Simulation summary

Compound & Case & Theory & Remark & Binding energy (positive if bound) relative to interstitial F 6.6 Å into the Si0.5Ge0.5 (Fermi level at the VBM of Si0.5Ge0.5) [eV] & Binding energy (positive if bound) relative to interstitial F 6.6 Å into the Si0.5Ge0.5 (Fermi level at mid-gap of Si0.5Ge0.5) [eV] & Binding energy (positive if bound) relative to interstitial F 6.6 Å into the Si0.5Ge0.5 (Fermi level at the CBM of Si0.5Ge0.5) [eV] \\
\hline
threefold-coordinated Si atom (neighbors Ge, O and Si) with F added near the interface of HfO2/SiO2 on Si0.5Ge0.5(001) biaxially strained to match Si & 0.4 Å into the Si0.5Ge0.5 from interface 4, the lower (001) face of Si0.5Ge0.5 against SiO2 & DFT-r2SCAN & one site in one model; the site was built around H, so may be tight; a lower structure may be missing; not checked against measurements & 3.46 & 3.47 & 3.15 \\